Calculated properties

Crystal & Symmetry & System & Method & Remark & Width-normalized ballistic conductance at ΔE$_{F}$ = -0.2 eV [G₀/nm] & Width-normalized ballistic conductance at ΔE$_{F}$ = -0.1 eV [G₀/nm] & Width-normalized ballistic conductance at ΔE$_{F}$ = +0.1 eV [G₀/nm] & Width-normalized ballistic conductance at ΔE$_{F}$ = +0.2 eV [G₀/nm] \\
\hline
tantalum(III) nitride & P$\bar{6}$m2, hexagonal & substrate-free layer, 0.72 nm thick, parallel to the (0001) plane, thickness 5 atomic layers, two Ta-terminated surfaces, plus an ordered top-side F adlayer, areal density 6.7 at./nm², T = 300 K, I ∥ [1$\bar{1}$00] & PBEsol on rescaled r2SCAN geometries & not checked against measurements; functionals differ widely on its moments & 6.20 & 5.45 & 3.94 & 3.38 \\